Q: What does RPBE on rescaled PBEsol geometries give for the N adatom on the (111) surface of Ir (space group Fm3̄m) (unreconstructed, with the B step (close-packed, with a triangular microfacet), on the vicinal (332) surface with terraces 12.5 Å wide, one N per 8.1 Å of step) (remark: the same calculation in r2SCAN+rVV10 missed its lab check)?
A: The step-edge binding energy Eb (most favourable terrace site to most favourable step site, positive for attraction to the step) is 0.44 eV, the change in step formation energy per unit length when N moves from a terrace site to a step site is -54 meV/Å, the log10 enrichment factor of the preferred step site over the preferred terrace site from dilute-limit Boltzmann statistics at 25 °C is 7.5, the log10 enrichment factor of the preferred step site over the preferred terrace site from dilute-limit Boltzmann statistics at 200 °C is 4.7 and the log10 enrichment factor of the preferred step site over the preferred terrace site from dilute-limit Boltzmann statistics at 400 °C is 3.3.

Task: estimate the r²SCAN+rVV10 on rescaled PBEsol geometries result for adsorbed atomic C on the (110) surface of RuAl (space group Pm-3m) (unreconstructed, with the step along [1-11], on the vicinal (5 4 -1) surface with terraces 10.9 Å wide, one C per 10.3 Å of step) (remark: this method missed its lab check; run without spin, though a magnetic state may lie lower).
Answer: step-edge binding energy Eb (most favourable terrace site to most favourable step site, positive for attraction to the step) 0.62 eV, change in step formation energy per unit length when C moves from a terrace site to a step site -60 meV/Å, log10 enrichment factor of the preferred step site over the preferred terrace site from dilute-limit Boltzmann statistics at 25 °C 10.5, log10 enrichment factor of the preferred step site over the preferred terrace site from dilute-limit Boltzmann statistics at 200 °C 6.6 and log10 enrichment factor of the preferred step site over the preferred terrace site from dilute-limit Boltzmann statistics at 400 °C 4.7

Q: What does r²SCAN+rVV10 on rescaled PBEsol geometries give for the Ag impurity on the (111) surface of Rh (space group Fm3̄m) (unreconstructed, with the B step (close-packed, with a triangular microfacet), on the vicinal (332) surface with terraces 12.3 Å wide, one Ag per 8.0 Å of step) (remark: this method missed its lab check; run without spin, though the metal is nearly magnetic)?
A: The step-edge binding energy Eb (most favourable terrace site to most favourable step site, positive for attraction to the step) is 0.36 eV, the change in step formation energy per unit length when Ag moves from a terrace site to a step site is -44 meV/Å, the log10 enrichment factor of the preferred step site over the preferred terrace site from dilute-limit Boltzmann statistics at 25 °C is 6.0, the log10 enrichment factor of the preferred step site over the preferred terrace site from dilute-limit Boltzmann statistics at 200 °C is 3.8 and the log10 enrichment factor of the preferred step site over the preferred terrace site from dilute-limit Boltzmann statistics at 400 °C is 2.7.